DFT results

Q: What does DFT-PBEsol give for IrIn$_2$ in I4/mcm?
A: The lowest zone-center optical phonon frequency (negative if imaginary) is 64.76 cm-1.

Task: estimate the SOGGA result for Li$_2$CdCoN$_2$ in Cm.
Answer: average volume per atom 10.9 Å³/atom

Task: estimate the DFT-HSE06 result for CsAgS$_3$ in C2/c.
Answer: theoretical band gap 2.46 eV

Task: estimate the DFT-r2SCAN result for a neutral Zn-on-Ga antisite (Zn$_{\mathrm{Ga}}$) in Mg$_{10}$Zn$_3$Ga$_3$ in P$\bar{6}$2m (supercell of 32 atoms).
Answer: electronic density of states near the Fermi level (within about 0.4 eV) 0.353 states/eV per atom